Q: What does DFT-r2SCAN give for an O atom (bonded to 2 Ga and 1 Zn; 3.91 Å from the defect) at an O vacancy (charge +2; the missing O was bonded to 1 Ga and 3 Zn; nearest metals Zn at 2.1 Å, Zn at 2.6 Å, Zn at 2.7 Å, Ga at 2.9 Å and In at 3.5 Å) in InGaZnO4 in the amorphous state (remark: such values missed their lab check; a learned potential made the glass)?
A: The C_Q(¹⁷O) is 3.66 MHz and the asymmetry parameter of the nuclear quadrupole interaction is 0.69.